Computed values

Compound, System, Theory, Remark, Lowest formation energy over all sites for a hydroxyl next to two trapped electrons at charge -1 [eV]
interstitial H in a-InGaZnO4 cooled at a rate of 3 K ps⁻¹, "168-atom supercell, sample 4, E_F at the CBM, referenced to ½H2", DFT-r2SCAN, a learned potential made the glass; not checked against measurements; the trap may ionise in a larger cell, 0.80